Computed values

RbIrTe2 [R-3m] was studied in PET-OMAD-S (machine-learned potential), where its energy of formation equals -0.5 eV per atom.
Within BEEF-vdW, BiPS [Pnma] (remark: doubtful: it includes the strain energy of another functional's geometry) is found to have an energy of formation of -0.1 eV per atom.
PdAu2Sn4 [C2/m] was studied in HSE06 hybrid DFT (remark: doubtful: it includes the strain energy of another functional's geometry), where its energy of formation equals -0.3 eV per atom.
Within vdW-DF-cx, Sr2CdBi2 [Cmc21] (remark: doubtful: it includes the strain energy of another functional's geometry) is found to have an energy of formation of -0.8 eV per atom.
MgY2Cu2 [P4/mbm] was studied in SCAN+rVV10 (remark: doubtful: it includes the strain energy of another functional's geometry), where its energy of formation equals -0.3 eV per atom.
Ir2Si [Pnma] was studied in optB86b-vdW (remark: doubtful: it includes the strain energy of another functional's geometry), where its energy of formation equals -0.4 eV per atom.
BeZnCd2SeTe3 [Cm] was studied in SG4, where its energy of formation equals -0.3 eV per atom.
La4Si3 [I-43d] was studied in MS0 (remark: doubtful: it includes the strain energy of another functional's geometry), where its energy of formation equals -0.6 eV per atom.
Within DFT (PBEsol), Ti5In [P-62m] is found to have an energy of formation of -0.1 eV per atom.
Within MACE-MPA-0 (machine-learned potential), a sheet of Hf2ZrTaS8 [C2/m] (layer number N = 1) (remark: doubtful: it includes the strain energy of another functional's geometry) is found to have an energy of formation of -1.4 eV per atom.
Pb3CdSeTe3 [Cm] was studied in BEEF-vdW (remark: doubtful: it includes the strain energy of another functional's geometry), where its energy of formation equals -0.4 eV per atom.
Within DFT (PBEsol), Nb5Ru6Pd [Immm] is found to have an energy of formation of -0.2 eV per atom.
A sheet of In3Ga5Se4S4 [Pm] (layer number N = 1) was studied in HSE06+D3(BJ) (remark: doubtful: it includes the strain energy of another functional's geometry), where its energy of formation equals -0.6 eV per atom.
Within r2SCAN meta-GGA, Ba2BiI [R-3m] is found to have an energy of formation of -1.7 eV per atom.
TaNi3 [R-3m] was studied in HSE06 hybrid DFT (remark: doubtful: it includes the strain energy of another functional's geometry), where its energy of formation equals -0.3 eV per atom.
K2Zn2ScInCl12 [C2] was studied in mBEEF (remark: doubtful: it includes the strain energy of another functional's geometry), where its energy of formation equals -1.8 eV per atom.